* N_O near the a-SiO₂/a-InGaZnO₄ interface (model 2), 6.4 angstroms inside the InGaZnO₄ (amorphous) from interface 1: TASK (remark: one site in one model; the glass itself may hold the carrier; includes a wider rearrangement of the stack; an unsure charge correction; the same calculation in HSE06 missed its lab check) thermodynamic charge-state transition energy (+4/-1) measured from the valence band top of amorphous InGaZnO₄ 0.70 eV